First-principles data

SbGa3Se4Te2 (Cm, monoclinic), -0.8% strain applied along the [100] axis | r2SCAN (remark: doubtful) | hole mass (harmonic mean over directions): 0.786 m_e